Computed values

Formula  Space group  Functional  Density [g/cm³]  Energy above competing phases [meV/atom]  Cohesive energy [eV/atom]  States at Fermi level [per eV per atom]
CsRh2P2  I4/mmm  r2SCAN  5.96  -115  4.54  0.27